DFT results

amorphous InGaO_x (In/Ga = 1/2), O atom (bonded to 2 In and 1 Ga at 1.86 to 2.21 Å), no defects, quench #2 by HSE06 on r2SCAN geometries (remark: such values missed their lab check; a learned potential made the glass; the sign means little, as η is near 1) → nuclear quadrupole coupling constant C_Q of ¹⁷O 6.16 MHz
InGaZnO4 in a low-density amorphous state at 5.53 g/cm³, O atom (bonded to 1 In, 2 Ga and 1 Zn at 1.83 to 2.46 Å), no defects, quench #6 by LAK on r2SCAN geometries (remark: such values missed their lab check; a learned potential made the glass) → nuclear quadrupole coupling constant C_Q of ¹⁷O 4.20 MHz
amorphous In-Ga-Zn-O (In:Ga:Zn = 1:3:6), O atom (bonded to 1 Ga and 2 Zn; 3.41 Å from the defect) at interstitial H (charge -1; as H on metal; nearest metals Zn at 1.6 Å, Zn at 1.6 Å, In at 2.7 Å, Zn at 3.1 Å and Zn at 3.2 Å) by LAK on r2SCAN geometries (remark: such values missed their lab check; a learned potential made the glass; usually not the lowest form at this charge; includes a lasting rearrangement of the glass) → nuclear quadrupole coupling constant C_Q of ¹⁷O 5.78 MHz
amorphous InZnO_x (In/Zn = 1/3), O atom (bonded to 2 In and 2 Zn; to 2 In and 1 Zn without the defect; 3.79 Å from the defect) at an O vacancy holding one H (charge -1; as H on metal; the missing O was bonded to 4 Zn; nearest metals Zn at 1.3 Å, Zn at 1.7 Å, Zn at 1.7 Å, Zn at 2.8 Å and In at 3.3 Å) by HSE06 on r2SCAN geometries (remark: such values missed their lab check; a learned potential made the glass; it may ionize in a larger cell; metals trap two of the electrons, and in HSE06 such forms are almost never as stable as charge +1; includes a lasting rearrangement of the glass) → nuclear quadrupole coupling constant C_Q of ¹⁷O 3.76 MHz
amorphous GaZnO_x (Ga/Zn = 5/1), O atom (bonded to 2 Ga; 3.99 Å from the defect) at an O vacancy holding one H (charge -1; as H on metal; the missing O was bonded to 2 Ga and 2 Zn; nearest metals Ga at 1.4 Å, Ga at 1.7 Å, Ga at 2.1 Å, Ga at 3.0 Å and Ga at 3.6 Å) by LAK on r2SCAN geometries (remark: such values missed their lab check; a learned potential made the glass; metals trap two of the electrons, and in HSE06 such forms are almost never as stable as charge +1) → nuclear quadrupole coupling constant C_Q of ¹⁷O 5.47 MHz
amorphous InGaO_x (In/Ga = 1/5), O atom (bonded to 2 Ga; to 3 Ga without the defect; 2.75 Å from the defect) at an O vacancy (charge 0; the missing O was bonded to 2 In and 2 Ga; nearest metals In at 2.0 Å, In at 2.0 Å, Ga at 2.1 Å, Ga at 2.5 Å and Ga at 3.1 Å) by HSE06 on r2SCAN geometries (remark: such values missed their lab check; a learned potential made the glass) → nuclear quadrupole coupling constant C_Q of ¹⁷O 5.43 MHz
amorphous InZnO_x (In/Zn = 1/1), O atom (bonded to 2 In and 2 Zn; 3.82 Å from the defect) at interstitial H (charge +1; as a hydroxyl; nearest metals Zn at 2.5 Å, Zn at 2.6 Å, Zn at 2.6 Å, Zn at 2.7 Å and Zn at 2.7 Å) by LAK on r2SCAN geometries (remark: such values missed their lab check; a learned potential made the glass; the structure isn't a minimum in HSE06; includes a lasting rearrangement of the glass) → nuclear quadrupole coupling constant C_Q of ¹⁷O -1.80 MHz
amorphous In-Ga-Zn-O (In:Ga:Zn = 4:1:1), O atom (bonded to 3 In; 3.07 Å from the defect) at an O vacancy (charge 0; the missing O was bonded to 3 In and 1 Zn; nearest metals Zn at 1.9 Å, In at 2.0 Å, In at 2.1 Å, In at 2.3 Å and In at 3.7 Å) by LAK on r2SCAN geometries (remark: such values missed their lab check; a learned potential made the glass; it may ionize in a larger cell; the sign means little, as η is near 1) → nuclear quadrupole coupling constant C_Q of ¹⁷O 2.06 MHz
amorphous In-Ga-Zn oxide (In:Ga:Zn = 3:1:2), O atom (bonded to 2 In and 1 Ga at 1.85 to 2.07 Å), defect-free, quenched sample 5 by DFT (r2SCAN) (remark: such values missed their lab check; a learned potential made the glass) → nuclear quadrupole coupling constant C_Q of ¹⁷O 4.69 MHz, quadrupolar asymmetry parameter ηQ 0.51
amorphous In2O3, O atom (bonded to 3 In at 1.99 to 2.11 Å), defect-free, quenched sample 3 by HSE06 on r2SCAN geometries (remark: such values missed their lab check; a learned potential made the glass) → nuclear quadrupole coupling constant C_Q of ¹⁷O 5.33 MHz
amorphous In-Ga-Zn-O (In:Ga:Zn = 5:1:3), O atom (bonded to 3 In and 1 Zn at 1.93 to 2.21 Å), no defects, quench #1 by HSE06 on r2SCAN geometries (remark: such values missed their lab check; a learned potential made the glass) → nuclear quadrupole coupling constant C_Q of ¹⁷O 3.07 MHz
amorphous GaZnO_x (Ga/Zn = 1/5), O atom (bonded to 1 Ga and 3 Zn; 2.94 Å from the defect) at interstitial H (charge -1; as H on metal; nearest metals Zn at 1.7 Å, Zn at 1.8 Å, Zn at 2.6 Å, Zn at 3.3 Å and Zn at 3.3 Å) by LAK on r2SCAN geometries (remark: such values missed their lab check; a learned potential made the glass; usually not the lowest form at this charge) → nuclear quadrupole coupling constant C_Q of ¹⁷O -3.04 MHz
amorphous GaZnO_x (Ga/Zn = 1/2), O atom (bonded to 1 Ga and 2 Zn; 3.08 Å from the defect) at an O vacancy holding one H (charge +1; as H on metal; the missing O was bonded to 4 Zn; nearest metals Zn at 1.8 Å, Zn at 2.0 Å, Zn at 2.5 Å, Zn at 3.0 Å and Ga at 3.0 Å) by DFT (r2SCAN) (remark: such values missed their lab check; a learned potential made the glass) → nuclear quadrupole coupling constant C_Q of ¹⁷O 4.92 MHz, quadrupolar asymmetry parameter ηQ 0.83
amorphous In-Ga-Zn-O (In:Ga:Zn = 4:2:3), O atom (bonded to 2 In and 1 Ga; 3.63 Å from the defect) at an O vacancy (charge 0; the missing O was bonded to 3 In; nearest metals In at 1.5 Å, In at 2.1 Å, In at 2.5 Å, Zn at 2.8 Å and Zn at 3.3 Å) by LAK on r2SCAN geometries (remark: such values missed their lab check; a learned potential made the glass) → nuclear quadrupole coupling constant C_Q of ¹⁷O 4.63 MHz
amorphous In-Ga-Zn-O (In:Ga:Zn = 5:1:6), O atom (bonded to 1 In and 3 Zn; 2.92 Å from the defect) at an O vacancy holding one H (charge +1; as H on metal; the missing O was bonded to 1 In, 1 Ga and 2 Zn; nearest metals Zn at 1.9 Å, In at 2.0 Å, Ga at 2.9 Å, Zn at 3.5 Å and Zn at 3.6 Å) by LAK on r2SCAN geometries (remark: such values missed their lab check; a learned potential made the glass; includes a lasting rearrangement of the glass; the sign means little, as η is near 1) → nuclear quadrupole coupling constant C_Q of ¹⁷O -0.65 MHz
amorphous Ga-Zn oxide (Ga:Zn = 1:1), O atom (bonded to 1 Ga and 2 Zn; 2.60 Å from the defect) at an O vacancy holding one H (charge -1; as H on metal; the missing O was bonded to 2 Ga and 2 Zn; nearest metals Ga at 1.5 Å, Ga at 1.6 Å, Zn at 1.9 Å, Zn at 2.4 Å and Zn at 2.9 Å) by DFT (r2SCAN) (remark: such values missed their lab check; a learned potential made the glass; metals trap two of the electrons, and in HSE06 such forms are almost never as stable as charge +1) → nuclear quadrupole coupling constant C_Q of ¹⁷O 5.11 MHz, quadrupolar asymmetry parameter ηQ 0.54
amorphous In-Ga-Zn-O (In:Ga:Zn = 1:1:2), O atom (of a hydroxyl; neighbours Zn at 2.05 Å (which has 5 O), Zn at 2.06 Å (4 O), In at 2.37 Å (5 O); H at 0.966 Å; 0.97 Å from the defect) at interstitial H (charge +1; as a hydroxyl; nearest metals Zn at 2.5 Å, Zn at 2.6 Å, In at 2.8 Å, Zn at 2.8 Å and Zn at 2.9 Å) by DFT (r2SCAN) (remark: such values missed their lab check; a learned potential made the glass) → nuclear quadrupole coupling constant C_Q of ¹⁷O -6.79 MHz, quadrupolar asymmetry parameter ηQ 0.26
amorphous In-Ga-Zn-O (In:Ga:Zn = 2:2:1), O atom (bonded to 3 In at 2.04 to 2.11 Å), no defects, quench #4 by HSE06 on r2SCAN geometries (remark: such values missed their lab check; a learned potential made the glass) → nuclear quadrupole coupling constant C_Q of ¹⁷O 3.50 MHz
amorphous InGaO_x (In/Ga = 1/1), O atom (bonded to 4 In; 2.96 Å from the defect) at interstitial H (charge +1; as a hydroxyl; nearest metals In at 2.7 Å, In at 2.7 Å, In at 2.9 Å, Ga at 2.9 Å and In at 3.0 Å) by LAK on r2SCAN geometries (remark: such values missed their lab check; a learned potential made the glass) → nuclear quadrupole coupling constant C_Q of ¹⁷O 1.23 MHz
amorphous In-Ga-Zn-O (In:Ga:Zn = 2:1:1), O atom (bonded to 3 Ga and 1 Zn; to 2 Ga and 1 Zn without the defect; 2.80 Å from the defect) at interstitial H (charge -1; as a hydroxyl; nearest metals Ga at 2.4 Å, Ga at 2.7 Å, In at 2.7 Å, Ga at 2.8 Å and Ga at 3.1 Å) by DFT (r2SCAN) (remark: such values missed their lab check; a learned potential made the glass; the structure isn't a minimum in HSE06; it may ionize in a larger cell; metals trap two of the electrons, and in HSE06 such forms are almost never as stable as charge +1) → nuclear quadrupole coupling constant C_Q of ¹⁷O 4.02 MHz, quadrupolar asymmetry parameter ηQ 0.34
amorphous In-Ga-Zn-O (In:Ga:Zn = 3:1:1), O atom (bonded to 3 In and 1 Zn; 3.47 Å from the defect) at interstitial H (charge -1; as a hydroxyl; nearest metals In at 2.7 Å, In at 2.8 Å, In at 2.9 Å, In at 3.0 Å and Zn at 3.1 Å) by HSE06 on r2SCAN geometries (remark: such values missed their lab check; a learned potential made the glass; metals trap two of the electrons, and in HSE06 such forms are almost never as stable as charge +1; includes a lasting rearrangement of the glass) → nuclear quadrupole coupling constant C_Q of ¹⁷O 1.77 MHz
amorphous In-Ga-Zn-O (In:Ga:Zn = 2:1:2), O atom (bonded to 2 In and 1 Ga; 3.91 Å from the defect) at interstitial H (charge +1; as a hydroxyl; nearest metals Ga at 2.3 Å, Ga at 2.5 Å, Zn at 2.7 Å, Ga at 3.3 Å and In at 3.3 Å) by HSE06 on r2SCAN geometries (remark: such values missed their lab check; a learned potential made the glass; includes a lasting rearrangement of the glass) → nuclear quadrupole coupling constant C_Q of ¹⁷O 4.43 MHz
amorphous In-Ga oxide (In:Ga = 2:1), O atom (bonded to 2 In and 1 Ga; to 3 In and 1 Ga without the defect; 2.71 Å from the defect) at an O vacancy (charge 0; the missing O was bonded to 1 In and 2 Ga; nearest metals Ga at 2.0 Å, In at 2.1 Å, Ga at 2.3 Å, In at 2.4 Å and In at 3.2 Å) by LAK on r2SCAN geometries (remark: such values missed their lab check; a learned potential made the glass; the sign means little, as η is near 1) → nuclear quadrupole coupling constant C_Q of ¹⁷O -4.71 MHz
amorphous In-Ga-Zn-O (In:Ga:Zn = 1:4:1), O atom (bonded to 1 In and 2 Ga at 1.81 to 2.22 Å), no defects, quench #2 by r2SCAN with semicore states (remark: such values missed their lab check; a learned potential made the glass) → nuclear quadrupole coupling constant C_Q of ¹⁷O 4.56 MHz